Computed values

1. α-cristobalite SiO2(101) with 4.9 single silanols per nm², band of the O-H stretch of hydrogen-bonded OH bonded to Si (the lower in wavenumber of 2 such; one mode per cell) at the reacting site before the step Ta-O-H* + HfCl4 → Ta-O-HfCl3* + HCl (earlier: TaCl5 binds at O-H and loses Cl as HCl, then H2O replaces the grafted group's Cl with OH, releasing HCl (four times)), 1.6 nm² cell: rev-vdW-DF2 average length of the stretching bonds 1.010 Å